Computed values

Task: estimate the HSE06 result for monoclinic Ca5MgCd4O10 in #12.
Answer: calculated band gap E_g 3.8 eV

Task: estimate the DD-r2SCANH with spin-orbit coupling result for cubic Li3B3Te2O12 in #230.
Answer: calculated band gap E_g 6.7 eV

Q: What does GGA-PBEsol give for monoclinic Zr4N5H in #8?
A: The calculated band gap E_g is 0.0 eV.

Q: What does HSE06+D3 give for orthorhombic gallium oxychloride in #29?
A: The calculated band gap E_g is 4.4 eV.

Task: estimate the HSE06 result for LiBaAl3N4 in Cm.
Answer: calculated band gap E_g 3.1 eV

Q: What does HSE06 give for ZnNiP2S6 in P21/c?
A: The calculated band gap E_g is 2.8 eV.

Q: What does r²SCAN give for Sc5Ge4 in P41212?
A: The calculated band gap E_g is 0.0 eV.

Task: estimate the an optimally tuned hybrid with spin-orbit coupling result for orthorhombic CsCuZrSe3 in #63.
Answer: calculated band gap E_g 1.3 eV

Task: estimate the HSE06 result for orthorhombic Rb6Cu3MnTa2Se4S8 in #70.
Answer: calculated band gap E_g 1.3 eV

Q: What does DD-r2SCANH with spin-orbit coupling give for MoAs2Te2 in P3m1?
A: The calculated band gap E_g is 0.9 eV.

Task: estimate the HSE06 result for trigonal Ag2Zn3SiO6 in #157.
Answer: calculated band gap E_g 1.5 eV

Task: estimate the r²SCAN result for tetragonal aluminum tetraoxycarbide in #82.
Answer: calculated band gap E_g 3.8 eV